SnSi7GeC in Cm was studied in r²SCAN, where its mean distance from Si to its nearest neighbour equals 2.240 Å and its mean distance from Ge to its nearest neighbour equals 2.377 Å. Within r²SCAN, orthorhombic In6Au3Ba3Si2Ge in Fmm2, orthorhombic is found to have a mean distance from Si to its nearest neighbour of 2.463 Å.